Simulation summary

crystal & method & interfacial energy [J/m2] \\
\hline
PtSn₂ contact on N-terminated diamond (110) & r2SCAN meta-GGA & 6.37 \\
Mo on ZnTe(001) & r2SCAN meta-GGA & 1.71 \\
NbRh contact on c-BN (110) & r2SCAN meta-GGA & 3.59 \\
NiP contact on InAlAs₂ (001) & r2SCAN meta-GGA & 1.14 \\